Computed values

With GGA-PBEsol, we obtain for a neutral Al vacancy (site 2 of 5) in WMoAl10 (P312) (36-atom cell, from the pure elements) (remark: doubtful: it includes the strain energy of another functional's geometry) a defect formation enthalpy ΔH_f of 2.02 eV. With r²SCAN, we obtain for hexagonal Pt₄FeY (P6̄m2) (remark: doubtful: it includes the strain energy of another functional's geometry) an E_form of -0.61 eV atom⁻¹. Calculations on a monoclinic Mo₄W₃(110) slab (C2/m) (12.9 Å film) with r²SCAN yield a mean density of states in a window of roughly ±0.2 eV centred on E_F of 0.658 states/eV per atom. With mBJ, we obtain for AgMg2GaSe4 (Pmn21) a direction-averaged hole mass m_h (harmonic mean) of 1.446 m_e. Calculations on the As_Si defect in cubic PdPtSi (F4̄3m) (1 in 8) with GGA-PBE yield a unit-cell edge length a of 5.761 angstrom, an avg. dopant–NN distance (8 neighbors) of 2.546 angstrom and a ΔV_atom/V_atom of 1.393 %. With PET-OMat-S (machine-learned potential), we obtain for a trigonal CrMo₂WN₄(112̄0) slab (P3̄m1) (5.6 Å film) an E_surf of 1.91 J/m2. Calculations on a L12 Ga₃Lu(111) slab (4.8 Å film) with GGA-PBEsol yield an electron work function of 3.58 eV. With HSE06@PBE, we obtain for a monoclinic Sn₂Ge₂SeTe₃(010) slab (Cm) (6.5 Å film) an ionization potential (IP) of 5.00 eV. Calculations on the (001) surface of orthorhombic CoP (cobalt monophosphide) (Pnma) (10.9 Å film) with GGA-PBEsol yield a mean nearest-neighbour distance of 2.177 angstrom, a height difference between the highest and lowest nuclei in the film of 10.04 angstrom and a closest atom–atom distance of 2.144 angstrom. Calculations on a 2D sheet of CrI₃ (chromium triiodide) with WC yield a computed bandgap energy of 1.32 eV. With GGA-PBEsol, we obtain for a tetragonal Zn₂CdTe₃(100) slab (I4̄m2) (8.8 Å film) a mean nearest-neighbour distance of 2.624 angstrom, a height difference between the highest and lowest nuclei in the film of 7.108 angstrom and a closest atom–atom distance of 2.578 angstrom. Calculations on a tetragonal GaIn₂As₃(100) slab (I4̄m2) (4.2 Å film) with GGA-PBEsol yield an E_surf of 0.48 J/m2.